Task: estimate the PBEsol result for perovskite-type SrTiO3 ((111) film at +3% biaxial strain, space group Cc, pseudocubic axes a ≤ b ≤ c) (remark: not checked against measurements).
Answer: unit cell parameter a 3.950 Å, cell parameter along the b axis 3.955 Å, c 3.955 Å, cell volume per formula unit 61.71 Å^3, mean angle subtended at a shared anion by adjacent octahedral cations 168.8 deg and max(abs(α − 90°), abs(β − 90°), abs(γ − 90°)) 1.7 deg

Q: What does rev-vdW-DF2 on r2SCAN+rVV10 geometries give for one Kr atom in amorphous AlN (remark: not checked against measurements; a learned potential made the glass)?
A: The incorporation energy at the lowest-energy site (relative to the isolated gas species, negative if bound, median of 5 supercells) is 3.96 eV.

Q: What does LDA give for tetragonal HfO2 (P42/nmc) with cation sites 3.12% occupied by Sn and O sites 1.56% vacant, uncompensated (stress-free, one quasi-random Hf31SnO63 cell) (remark: not checked against measurements)?
A: The computed energy gap (counting any defect levels) is 3.1 eV.

Q: What does HSE06 on r2SCAN+rVV10 geometries give for HfO2 in space group Pca2₁ (No. 29) ((101) film at 0% biaxial strain, lowest unconstrained path found for polarization reversal in 32 formula units) (remark: not checked against measurements)?
A: The ferroelectric switching barrier is 69.5 meV per formula unit.

Task: estimate the ωB97X-D3(BJ) result for gaseous [InCl3]2 (name: indium trichloride dimer).
Answer: zero-point energy EZP 0.215 eV, lowest harmonic vibrational frequency 10 cm-1 and highest harmonic frequency 424 cm-1

Task: estimate the LAK + defect scattering theory result for off-center Ti on Co's site in CoSi2 (cobalt disilicide) (space group Fm-3m, cubic) (remark: not checked against measurements).
Answer: residual resistivity per atomic percent in the dilute limit 18.3 μΩ cm per at.%

Task: estimate the ωB97M-V/SMD//B3LYP-D4 with no outer waters and a literature proton hydration energy result for the aqueous half-reaction [Pt(OH)4(H2O)2] + 2 e⁻ ⇌ [Pt(OH)4]²⁻ + 2 H2O (remark: this method missed its lab check; the method's mean absolute error on like measurements is 0.49 V).
Answer: standard potential E° vs. SHE 0.51 V

Task: estimate the ωB97M-V/SMD//B3LYP-D4 with 12 explicit outer waters result for the half-reaction [VOF(H2O)4]⁺(aq) + H⁺(aq) + e⁻ → [VF(OH)(H2O)4]⁺(aq) (remark: the method's mean absolute error on like measurements is 0.19 V).
Answer: standard potential E° vs. SHE 0.68 V

Task: estimate the LAK on r2SCAN geometries result for a Zn atom (neighbours O at 1.93, 1.93, 2.15 and 2.27 Å; H at 1.80 Å; nearest metal Zn at 2.96 Å; 1.8 Å from the defect) at interstitial H (charge 0; as H on metal; nearest metals Zn at 1.8 Å, Zn at 1.8 Å, Zn at 2.5 Å, Zn at 2.6 Å and Ga at 2.8 Å) in amorphous InGaZnO4 of low density (5.53 g/cm³) (remark: a learned potential made the glass; the structure isn't a minimum in HSE06; the isotropic part lacks core polarization; this form is never the stable one in HSE06).
Answer: A_iso(⁶⁷Zn) -23.1 MHz, principal ⁶⁷Zn hyperfine coupling constant of smallest magnitude -5.4 MHz, intermediate-magnitude principal value of the ⁶⁷Zn hyperfine tensor -30.2 MHz and largest-magnitude principal value of the ⁶⁷Zn hyperfine tensor -33.6 MHz

Q: What does r2SCAN molecular dynamics give for one impact of a neutral 5 eV H atom on a-SiO2 (free OH areal density 1.4 nm⁻²) (incident along the normal, on a line that passes 0.34 Å from O 0.6 Å below the top and 1.46 Å from Si 1.2 Å below the top, slab at 0 K, depths below the host's highest atom, negative above it) (remark: one trajectory, not a mean; a learned potential made the glass)?
A: The kinetic energy of the substrate at t = 0.3 fs is 0.00 eV, the kinetic energy of the substrate at t = 2.3 fs is 0.00 eV, the kinetic energy of the substrate at t = 4.4 fs is 0.00 eV, the kinetic energy of the substrate at t = 6.7 fs is 0.02 eV, the kinetic energy of the substrate at t = 8.2 fs is 0.22 eV and the kinetic energy of the substrate at t = 9.9 fs is 0.67 eV.

Task: estimate the transition-state theory on optB88-vdW//r2SCAN+rVV10 result for the reaction OH* + HCOOH → O2CH* + H2O on a-Al2O3 slab with 7.2 surface OH per nm² (1.11 nm² cell, gas at 10 Pa) (remark: not checked against measurements; one patch of a glass that a learned potential made; other bonds change too; the slab has a lower form; with estimated vibrations).
Answer: EA (Arrhenius) for volatile product desorption at 250 °C 1.00 eV and log10 of the desorption rate constant of the gaseous product in s⁻¹ at 250 °C 6.9

Task: estimate the PBE0-D3(BJ)//ωB97X-D3(BJ) result for the gas-phase ligand exchange Ir(acac)(CO)2 + AlCl3 → IrCl(CO)2 + Al(acac)Cl2 (acac: acetylacetonate) (remark: not checked against measurements).
Answer: enthalpy change from reactants to products at 298 K -53.8 kJ mol⁻¹